crystal & space group & case & theory & remark & result \\
\hline
Mn$_{4}$Pd$_{3}$Cu & P4/mmm, #123 & - & PBEsol & not the ground state; without LO-TO splitting & ω$_{max}$(Γ) 239 cm⁻¹ \\
Mg$_{5}$SSe$_{4}$ & Immm, #71 & - & PBEsol & - & VRH shear modulus G 46.02 GPa; Hill Young's modulus E$_{H}$ 112.4 GPa; isotropic Poisson ratio (VRH) 0.221; isotropic aggregate V$_{P}$ 5.693 km s⁻¹; isotropic aggregate V$_{S}$ 3.407 km s⁻¹ \\
NiAlSn & F-43m & - & PET-OMat-S (machine-learned potential) & - & bulk modulus B 102 GPa \\
Zr$_{2}$GaC & C2/m, #12 & - & optB88-vdW & - & computed energy gap 0.00 eV \\
SnTiGe2Te2 & P4mm, #99 & +2.4% uniaxial strain along [001] & WC & - & near-Fermi-level density of states (DOS, window half-width ≈ 0.2 eV) 0.449 states/eV per atom \\
InGa$_{2}$P$_{2}$As & I$\bar{4}$m2, #119 & at 1.5 GPa & GFN1-xTB (tight binding) & - & volume per atom 23.2 Å³ per atom \\
MgZnGeO$_{4}$ & Cmc2$_{1}$, #36 & - & PBEsol & - & volume per atom 9.6 Å³ per atom \\
Sr$_{2}$CAs$_{2}$ClBr & Cm, #8 & under uniaxial strain of -0.5% in the [010] direction & HSE06 & - & unit-cell edge length a 8.956 Å; lattice constant b 5.427 Å; c 8.965 Å; ρ 3.596 g/cm³; nearest-neighbor distance averaged over all atoms 2.442 Å; minimum first-shell coordination distance d$_{min}$ of C 1.748 Å \\
ZrNi$_{5}$ & Cmmm, #65 & - & PBEsol & - & near-Fermi-level density of states (DOS, window half-width ≈ 0.2 eV) 1.009 states/eV per atom \\
Hf4InGeN2 & P-6m2 & - & LDA & - & E$_{f}$ -1.45 eV atom⁻¹ \\
WSeS & P-3m1 & 4 + 4 superlattice & PET-OMAD-S+D3(BJ) (machine-learned potential) & - & volume per atom 17.6 Å³ per atom \\
VPd$_{3}$ & Pm$\bar{3}$m, #221 & under uniaxial strain of +1.5% in the [111] direction & PET-OMat-S (machine-learned potential) & not the ground state & frequency of the lowest Γ-point optical mode (negative values denote imaginary frequencies) 125.7 cm⁻¹ \\